Calculated properties

Calculations on W in place of one Si atom 5.1 Å below the Si-terminated C49-TiSi2(021) surface (axes a < c < b) with rev-vdW-DF2 (remark: the real surface would probably be partly covered by its own adatoms) yield a Δz of W from the topmost clean-surface atoms (positive outward) of -5.00 Å, a Δr(W) relative to the lattice site of 0.09 Å, a nearest-neighbor W–Si distance of 2.56 Å, a nearest-neighbor W–Ti distance of 2.68 Å, a q_Bader(W) of -0.17 e and a maximum host-atom displacement Δr_max of 0.29 Å.
Calculations on W in place of one Ru atom in the top plane of the Ru(0001) surface with rev-vdW-DF2 yield a Δz of W from the topmost clean-surface atoms (positive outward) of 0.02 Å, a Δr(W) relative to the lattice site of 0.02 Å, a nearest-neighbor W–Ru distance of 2.59 Å, a q_Bader(W) of 0.67 e and a maximum host-atom displacement Δr_max of 0.03 Å.
Calculations on W in place of one Cu atom 2.1 Å below the Cu(111) surface with rev-vdW-DF2 yield a Δz of W from the topmost clean-surface atoms (positive outward) of -1.97 Å, a Δr(W) relative to the lattice site of 0.09 Å, a nearest-neighbor W–Cu distance of 2.56 Å, a q_Bader(W) of 0.53 e and a maximum host-atom displacement Δr_max of 0.11 Å.
With rev-vdW-DF2, we obtain for the W_Ni substitutional defect 3.8 Å beneath the Ni-terminated (100) surface of δ-Ni₂Si (b < a < c setting) a Δz of W from the topmost clean-surface atoms (positive outward) of -3.43 Å, a Δr(W) relative to the lattice site of 0.36 Å, a nearest-neighbor W–Si distance of 2.43 Å, a nearest-neighbor W–Ni distance of 2.59 Å, a q_Bader(W) of 0.28 e and a maximum host-atom displacement Δr_max of 0.47 Å.
Calculations on substitutional W at the Ir site 2.3 Å below the Al/Ir-terminated IrAl(110) surface with rev-vdW-DF2 yield a Δz of W from the topmost clean-surface atoms (positive outward) of -2.03 Å, a Δr(W) relative to the lattice site of 0.33 Å, a nearest-neighbor W–Ir distance of 2.45 Å, a nearest-neighbor W–Al distance of 2.65 Å, a q_Bader(W) of -0.33 e and a maximum host-atom displacement Δr_max of 0.32 Å.
Calculations on the W_Ir defect 1.8 Å below the Ir(100) surface with rev-vdW-DF2 (remark: the real surface reconstructs, unlike this one) yield a Δz of W from the topmost clean-surface atoms (positive outward) of -1.75 Å, a Δr(W) relative to the lattice site of 0.08 Å, a nearest-neighbor W–Ir distance of 2.61 Å, a q_Bader(W) of 1.25 e and a maximum host-atom displacement Δr_max of 0.02 Å.
Calculations on substitutional W at the Sc site 0.2 Å below the Al/Sc-terminated Al₃Sc(111) surface with rev-vdW-DF2 yield a Δz of W from the topmost clean-surface atoms (positive outward) of -0.55 Å, a Δr(W) relative to the lattice site of 0.31 Å, a nearest-neighbor W–Al distance of 2.62 Å, a q_Bader(W) of -2.08 e and a maximum host-atom displacement Δr_max of 0.10 Å.
With rev-vdW-DF2, we obtain for a single W_Si defect 3.2 Å beneath the Si-terminated Mo₃Si(110) surface a Δz of W from the topmost clean-surface atoms (positive outward) of -3.16 Å, a Δr(W) relative to the lattice site of 0.07 Å, a nearest-neighbor W–Mo distance of 2.68 Å, a q_Bader(W) of -0.11 e and a maximum host-atom displacement Δr_max of 0.09 Å.
With rev-vdW-DF2, we obtain for the W_Ti defect 4.5 Å below the Ti(0001) surface (remark: magnetic, but relaxed without spin) a Δz of W from the topmost clean-surface atoms (positive outward) of -4.49 Å, a Δr(W) relative to the lattice site of 0.04 Å, a nearest-neighbor W–Ti distance of 2.85 Å, a q_Bader(W) of -2.30 e and a maximum host-atom displacement Δr_max of 0.06 Å.
With rev-vdW-DF2, we obtain for a single W_Si defect 5.1 Å beneath the Si-terminated PtSi(011) surface (b < a < c setting) a Δz of W from the topmost clean-surface atoms (positive outward) of -4.94 Å, a Δr(W) relative to the lattice site of 0.44 Å, a nearest-neighbor W–Pt distance of 2.53 Å, a nearest-neighbor W–Si distance of 2.56 Å, a q_Bader(W) of 0.97 e and a maximum host-atom displacement Δr_max of 0.59 Å.
Calculations on one W atom filling a single Si vacancy in the uppermost plane of the Ni/Si-terminated NiSi (010) facet (b < a < c setting) with rev-vdW-DF2 yield a Δz of W from the topmost clean-surface atoms (positive outward) of 0.11 Å, a Δr(W) relative to the lattice site of 0.41 Å, a nearest-neighbor W–Ni distance of 2.41 Å, a nearest-neighbor W–Si distance of 2.68 Å, a q_Bader(W) of 0.53 e and a maximum host-atom displacement Δr_max of 0.35 Å.
Calculations on W in place of one Al atom 4.2 Å below the Al/Ni-terminated NiAl(110) surface with rev-vdW-DF2 yield a Δz of W from the topmost clean-surface atoms (positive outward) of -4.12 Å, a Δr(W) relative to the lattice site of 0.05 Å, a nearest-neighbor W–Ni distance of 2.48 Å, a nearest-neighbor W–Al distance of 2.89 Å, a q_Bader(W) of 0.32 e and a maximum host-atom displacement Δr_max of 0.07 Å.
Calculations on a single W-for-Pd substitution in the uppermost atomic plane of Pd(111) with rev-vdW-DF2 yield a Δz of W from the topmost clean-surface atoms (positive outward) of -0.28 Å, a Δr(W) relative to the lattice site of 0.28 Å, a nearest-neighbor W–Pd distance of 2.53 Å, a q_Bader(W) of 1.11 e and a maximum host-atom displacement Δr_max of 0.10 Å.
With rev-vdW-DF2, we obtain for Si-terminated CoSi₂(111) with one Co atom 3.8 Å below the surface replaced by W (relaxed W position: off-site) a Δz of W from the topmost clean-surface atoms (positive outward) of -2.83 Å, a Δr(W) relative to the lattice site of 0.95 Å, a nearest-neighbor W–Si distance of 2.39 Å, a q_Bader(W) of -0.14 e and a maximum host-atom displacement Δr_max of 1.17 Å.